We ran r2SCAN meta-GGA on magnesium indium silicide (Mg2InSi) [P21/m] and found that its compression modulus is 52 GPa.

When PtSe [P42/mmc] is calculated with r2SCAN meta-GGA, the compression modulus is 118 GPa.

We ran r2SCAN meta-GGA on sodium iron selenide (Na3FeSe3) [P21/c] and found that its compression modulus is 25 GPa.

We ran r2SCAN meta-GGA on cesium potassium technetium oxide (CsK2TcO4) [I-42m] and found that its compression modulus is 33 GPa.

We ran r2SCAN meta-GGA on titanium platinum antimonide (Ti10PtSb5) [I422] and found that its compression modulus is 134 GPa.

When calcium nickel silicide (Ca2Ni5Si4) [Fmmm] is calculated with r2SCAN meta-GGA, the compression modulus is 114 GPa.

We ran r2SCAN meta-GGA on the Rh-Pd compound RhPd7 [Fm-3m] and found that its compression modulus is 186 GPa.

When MoCrSi4 [P4/mmm] is calculated with r2SCAN meta-GGA, the compression modulus is 215 GPa.

We ran r2SCAN meta-GGA on GdSO4Cl [P21/c] and found that its compression modulus is 67 GPa.

When Ga3AsS3 [Cm] is calculated with r2SCAN meta-GGA, the compression modulus is 45 GPa.

When Ni2Rh2IrPt2 [C2/m] is calculated with r2SCAN meta-GGA, the compression modulus is 246 GPa.

We ran r2SCAN meta-GGA on yttrium hafnium copper germanide (Y2HfCu4Ge4) [Immm] and found that its compression modulus is 119 GPa.